Formula	System	Theory	Remark	Result
clean Si(111) (2×2) surface with adatoms and rest atoms	etch step CCl4(g) → CCl3 (on 1 Si) + Cl (on 1 Si) (CCl4 breaking its C-Cl bond), periodic surface cell, 1.54 nm² in area	transition-state theory on RPBE//r²SCAN+rVV10	not checked against measurements	log10 r (r in s⁻¹ per free site) from the gas phase at 1 Torr, 250 °C -1.3; log10 r (r in s⁻¹ per free site) from the gas phase at 1 Torr, 600 °C 0.2
CH3C(CH2)N* → CH3CN* + CH2* on Si-terminated CoSi2(111) with 16.1 preadsorbed Si atoms/nm²	slab area 1.12 × 10⁻¹⁴ cm² per cell	harmonic transition-state theory on optB88-vdW//rev-vdW-DF2	the same calculation in rev-vdW-DF2 missed its lab check on clean surfaces' barriers	log10 of the forward rate coefficient in s⁻¹ at 200 °C -6.0; log10 of the forward rate coefficient in s⁻¹ at 300 °C -2.6; log10 of the forward rate coefficient in s⁻¹ at 400 °C -0.2; log10 of the backward rate constant in site⁻¹ s⁻¹ at 300 °C and unit coverages 8.9